Calculated properties

Calculations on MgSc5Cu3Ni3 in #44 with PET-OMat-S (machine-learned potential) yield a volume of 16 Å³/atom.